{"compound": "Sn2TeI2", "space_group": "#62", "method": "G0W0 with spin-orbit coupling", "calculated band gap [eV]": 1.80}
{"compound": "Na2CaCl4", "space_group": "Pbam", "method": "HSE06", "calculated band gap [eV]": 6.54}
{"compound": "Mg3Si4O10Cl2", "space_group": "#12", "method": "r²SCAN+U+rVV10", "calculated band gap [eV]": 6.52}
{"compound": "BaLaAlTiO6", "space_group": "P4/nmm", "method": "HSE06", "calculated band gap [eV]": 4.40}